* gallium(III) arsenide (F-43m), substitutional S on the As site at the As-core vacancy-type Frank partial, Burgers vector 1/3⟨111⟩, line along ⟨110⟩, fault plane (111), lowest core structure found, one defect per 16.0 Å of line: DFT (r2SCAN) distance from S to its nearest atom (at the core, charge +1) 2.34 Å, Löwdin charge of S (at the core, charge +1) -0.17 e, distance of its best site from the core's centre (charge +1) 4.4 Å, excess Voronoi volume of its best site in the clean core (charge +1) -2.9 %
* silicon (Fd-3m), S_Si at the 30° Shockley partial, Burgers vector 1/6⟨112⟩, line along ⟨110⟩, glide plane (111), core structure: glide set, with its core atoms paired along the line, one defect per 15.4 Å of line: DFT (r2SCAN) distance from S to its nearest atom (in the bulk, charge +1) 2.44 Å, Löwdin charge of S (in the bulk, charge +1) -0.08 e, Hirshfeld moment of S (in the bulk, charge +1) 0.06 μB
* niobium metal (Im-3m), S_Nb at the 1/2⟨111⟩ edge dislocation, Burgers vector 1/2⟨111⟩, line along ⟨112⟩, glide plane (110), one defect per 8.0 Å of line: DFT-PBEsol distance from S to its nearest atom (at the core) 2.44 Å, Löwdin charge of S (at the core) 0.00 e, distance of its best site from the core's centre 1.0 Å, excess Voronoi volume of its best site in the clean core -3.1 %